| formula | space group | case | functional | remark | work function Φ [eV] |
|---|---|---|---|---|---|
| rock-salt plutonium monobismuthide(110) surface | - | 6.7 Å thin film | r2SCAN meta-GGA | not the ground state; doubtful: the cell isn't fully relaxed | 3.6 |
| monoclinic Hf2Ni2Zn3(100) surface | C2/m, #12 | 8.2 Å thin film | DFT-LDA | - | 3.7 |
| tetragonal Mo2RuTi2(110) surface | I4/mmm, #139 | 4.4 Å thin film | r²SCAN+D3(BJ)-ATM | - | 4.4 |
| Al8FeRh2 | - | slab cut parallel to the (001) plane, thickness t ≈ 11 Å (ordered-cell indices) | DFT (PBEsol) | not the ground state | 4.6 |
| tetragonal CuPdV3(110) surface | I4mm, #107 | 8.5 Å thin film | HSEsol | - | 4.7 |
| monoclinic C3Hf2V2(001) surface | C2/m, #12 | 10.0 Å thin film | HSE06 hybrid DFT | doubtful | 4.1 |
| hexagonal CuLuSi(11-20) surface | P6_3/mmc, #194 | 6.1 Å thin film | r2SCAN meta-GGA | - | 4.4 |
| cubic Al2OZr3(001) surface | P4_132, #213 | 7.3 Å thin film | optPBE-vdW | - | 3.7 |
| hexagonal AsBaPd(11-20) surface | P-6m2, #187 | 8.6 Å thin film | rev-vdW-DF2 | - | 3.4 |
| tetragonal InLa2Ni2(100) surface | P4/mbm, #127 | 7.5 Å thin film | WC | - | 2.0 |
| La3Pd | Cmcm | (110) surface, 7.3 Å film | r2SCAN meta-GGA | - | 2.8 |
| TaMoSe4 | Pm | sheet, 3 layers | optB86b-vdW | - | 5.7 |
| tetragonal Al5NiPd4(110) surface | P4/mmm, #123 | 4.2 Å thin film | r2SCAN meta-GGA | - | 4.8 |
| Pd2SnY | - | slab cut parallel to the (110) plane, thickness t ≈ 7 Å | DFT-LDA | - | 3.9 |
| LaVNiP2 | I-4m2 | (100) surface, 7.6 Å film | optPBE-vdW | - | 4.0 |
| Ba3Au | R-3m | (11-20) surface, 9.2 Å film | HSE06 hybrid DFT | - | 2.3 |
| cubic AlCu2Sc(110) surface | Fm-3m, #225 | 4.3 Å thin film | r2SCAN meta-GGA | - | 3.7 |
| tetragonal AgIn5Mg4(110) surface | P4/mmm, #123 | 4.5 Å thin film | DFT (PBEsol) | - | 4.0 |
| orthorhombic AsNbP2Ta2(010) surface | Amm2, #38 | 14.9 Å thin film | DFT (PBEsol) | - | 4.2 |
| orthorhombic InMg5(100) surface | Amm2, #38 | 4.8 Å thin film | HSE03 | - | 3.7 |
| S5Se5Sn4Ti | - | P_S defect (site 1 of 5) in a sheet, 1-in-10 replacement | r2SCAN meta-GGA | - | 6.3 |
| orthorhombic MoPd2(100) surface | Cmcm, #63 | 12.3 Å thin film | HSE06 hybrid DFT | - | 5.0 |
| Ti2Pd2GaSb | I-42d | (110) surface, 8.5 Å film | DFT (PBEsol) | - | 4.2 |
| tetragonal Cu3SbTe4(100) surface | I-42m, #121 | 6.0 Å thin film | HISS | doubtful | 5.5 |